First-principles data

Formula	Space group	System	Method	Remark	Result	observed
WZ indium phosphide	-	native indium interstitial (In_i)	HSE06 hybrid DFT	-	trap level Et − Ev (2+/+) 0.28 eV; trap depth Ec − Et (2+/+) 1.19 eV; trap level Et − Ev (+/0) 1.48 eV; trap depth Ec − Et (+/0) 0.00 eV	-
barium disilicate	Pnma	-	r2SCAN meta-GGA	-	ΔEf -3.17 eV/atom	formation enthalpy -585.5 kcal/mol, or -3.174 eV/atom (298 K)
sulvanite-type copper tantalum telluride	-	tellurium vacancy defect (Vac_Te)	HSE06 hybrid DFT	-	trap level Et − Ev (+/0) 0.41 eV; trap depth Ec − Et (+/0) 1.31 eV; trap level Et − Ev (0/−) 1.55 eV; trap depth Ec − Et (0/−) 0.17 eV	-
h-BN	P63/mmc	W on B's site	DD-RSH-CAM	-	zero-phonon line for hole capture in charge state 0 3.83 eV; reorganisation energy λ for hole capture by a centre of charge 0 0.83 eV; mean phonon energy Eph for capture of a hole by the 0 charge state 101 meV; Huang–Rhys factor (lower bound) for hole capture in the 0 charge state 8.2; classical hole capture barrier (q = 0) 2.72 eV; free-to-bound emission peak (radiative hole capture, initial q = 0) 3.00 eV	-
ScWN3	P21/m	Zr on Sc's site, in equilibrium with the phases into which the crystal would decompose	r2SCAN with HSE06 band edges	further charges may be stable	defect formation enthalpy with the Fermi energy at midgap -0.59 eV	-
Al2Ag2TeSe3	C2	iron atom occupying an aluminum lattice site (Fe_Al), at the defect's most favorable μ limit	r2SCAN+rVV10 with HSE06 band edges	-	defect formation enthalpy with the Fermi energy at midgap 0.32 eV	-
ZrCuSi	Pnma	(100) surface, ending in half a plane of Zr over half a plane of Zr and Cu	r2SCAN meta-GGA	-	directionally averaged tensile surface stress 1.7 N/m	-
Ga4Sb3As	P-43m	As on Ga's site, in the growth that favours it most	r2SCAN+rVV10 with HSE06 band edges	further charges may be stable	defect formation enthalpy with the Fermi energy at midgap 1.72 eV	-
HfZrO4	Pc	Al on Hf's site next to C on O's site, an ordered alloy	HSE06 hybrid DFT	the host may rearrange around C_O(+4)	binding energy Eb for Fermi energy at mid-gap (positive means attraction) 2.82 eV	-
coesite (silica)	-	arsenic atom occupying a silicon lattice site (As_Si), on the 8f position with (x, y, z) = (0.22, 0.41, 0.46)	r2SCAN with HSE06 band edges	-	trap level Et − Ev (+/0) 4.27 eV; trap depth Ec − Et (+/0) 3.44 eV; trap level Et − Ev (0/−) 4.27 eV; trap depth Ec − Et (0/−) 3.44 eV	-
ordered CdTe0.75S0.25	Pmm2	cadmium vacancy defect (Vac_Cd), 1b lattice site, (x, y, z) = (0, 0.5, 0.06), growth limit where this defect forms most easily	r2SCAN+rVV10 with HSE06 band edges	-	defect formation enthalpy with the Fermi energy at midgap 1.34 eV	-
nickel molybdate	Cmcm	(011) surface plane, outermost layer 3 O, subsurface O	r2SCAN+U	-	E_surf 0.55 J m⁻²	-
Zn2Sr	Imma	(011) surface plane, outermost layer Zn, subsurface Zn and Sr	r2SCAN meta-GGA	-	outward relaxation of surface Zn atoms relative to the slab center -0.26 Å	-
DySeO3Cl	Pnma	neutral chlorine vacancy defect (Vac_Cl), Cl-rich	r2SCAN meta-GGA	-	E_f (unrelaxed) 4.89 eV; change in the non-4f part of the net moment 1 Bohr magnetons	-
AuPS4	P-1	oxygen atom occupying a sulfur lattice site (O_S), Wyckoff position 2i (0.19, 0.77, 0.48)	r2SCAN+rVV10 with HSE06 band edges	-	trap level Et − Ev (0/−) 1.85 eV; trap depth Ec − Et (0/−) 0.02 eV	-
Nb3TaLi4O12	R3	tungsten atom occupying a tantalum lattice site (W_Ta)	DD-RSH-CAM	-	zero-phonon line for hole capture in charge state 0 4.68 eV; reorganisation energy λ for hole capture by a centre of charge 0 1.17 eV; mean phonon energy Eph for capture of a hole by the 0 charge state 91 meV; Huang–Rhys factor (lower bound) for hole capture in the 0 charge state 12.9; classical hole capture barrier (q = 0) 2.64 eV; free-to-bound emission peak (radiative hole capture, initial q = 0) 3.51 eV	-
orthorhombic calcium zirconate	-	chlorine atom occupying an oxygen lattice site (Cl_O), 4c site (0.46, 0.25, 0.61)	r2SCAN with HSE06 band edges	further charges may be stable	FWHM at room temperature of the luminescence from hole capture by a centre of charge 0 0.61 eV	-
Zn3TeS2	Cc	(33-1) surface plane, outermost layer Zn, subsurface Zn2TeS2, from the bulk band edges	HSE06 hybrid DFT	-	EA 3.53 eV	-
chalcopyrite CdSiSb2	-	antimony vacancy defect (Vac_Sb), at the defect's most favorable μ limit	r2SCAN+rVV10 with HSE06 band edges	further charges may be stable	defect formation enthalpy with the Fermi energy at midgap 1.43 eV	-
bismuth orthoborate	P21/c	chlorine atom occupying an oxygen lattice site (Cl_O), lattice site 4e (0.17, 0.62, 0.47), growth environment where the defect forms most readily	r2SCAN with HSE06 band edges	further charges may be stable	formation energy (charge +1, Fermi level at VBM) 0.72 eV	-
Cu4SrSbP2	P4/mmm	(001) surface plane, outermost layer half a plane of Sr, subsurface P	r2SCAN meta-GGA	-	WF 1.61 eV	-
RhAg2F5	Cmcm	(010) surface plane, outermost layer 2 F, subsurface 2 Ag, from the bulk band edges	r2SCAN meta-GGA	-	EA 6.12 eV	-
InCa3P3	Pnma	(001) surface plane, outermost layer Ca, subsurface Ca and P	r2SCAN meta-GGA	-	outward relaxation of surface Ca atoms relative to the slab center -0.32 Å	-
3C-silicon carbide	-	Sn_i migration, charge state +2	HSE06 hybrid DFT	The final single points moved r2SCAN's barrier by +0.29 eV, so it depends on the k-points, or on which electronic state a run finds; In r2SCAN another form that isn't compact lies up to 0.3 eV below the one that the barrier counts from; At the lowest form or the saddle a carrier is only weakly bound, and spreads over much of the supercell; At the highest saddle the closed shell isn't the lowest electronic state	ΔEm for 3D migration 4.13 eV	-
chalcopyrite silver aluminum sulfide	-	-	r2SCAN with HSE06 band edges	-	p-type doping limit above the VBM -0.07 eV; n-type pinning energy below the conduction band minimum 1.13 eV	-
Sr2CaSn5	Cmcm	(001) surface, ending in half a plane of Sn over 2 Sr	r2SCAN meta-GGA	-	WF 3.01 eV	-
orthorhombic magnesium germanium nitride	-	nitrogen-on-germanium antisite defect (N_Ge)	r2SCAN with HSE06 band edges	-	trap level Et − Ev (+/0) 1.82 eV; trap depth Ec − Et (+/0) 2.32 eV; trap level Et − Ev (0/−) 3.00 eV; trap depth Ec − Et (0/−) 1.14 eV	-
MgZn2Se3	Cc	Zn vacancy, site 4a at 0.0 0.25 0.5, in the growth that favours it most	r2SCAN with HSE06 band edges	-	formation energy (charge +2, Fermi level at VBM) 1.41 eV; formation energy (charge 0, Fermi level at VBM) 2.50 eV; formation energy (charge -1, Fermi level at VBM) 2.81 eV; formation energy (charge -2, Fermi level at VBM) 4.20 eV	-
TaIr2.25Co0.75	Pm-3m	random alloy	r2SCAN meta-GGA	-	average sphere-integrated spin moment magnitude per Ta atom 0.09 Bohr magnetons; average sphere-integrated spin moment magnitude per Co atom 1.24 Bohr magnetons	-
zinc diarsenide	P43212	silicon atom occupying an arsenic lattice site (Si_As), site multiplicity 8, Wyckoff letter b, coordinates 0.17, 0.69, 0.45	r2SCAN with HSE06 band edges	-	PL FWHM (300 K, electron capture, initial charge 0) 0.18 eV	-
Sn3CuZr5	P63/mcm	(0001) surface plane, outermost layer Zr2Cu, subsurface Zr3Sn3 and, on the other side, outermost layer Zr3Sn3, subsurface Zr2Cu	r2SCAN meta-GGA	-	mean specific surface energy 1.62 J m⁻²; mean tensile surface stress averaged over in-plane directions 1.3 N/m	-
Ca3Ni4Ga4	I-43m	neutral Ca vacancy, Ca-rich	r2SCAN meta-GGA	-	E_f (unrelaxed) 2.65 eV; total magnetic moment change ΔM 0.0 Bohr magnetons	-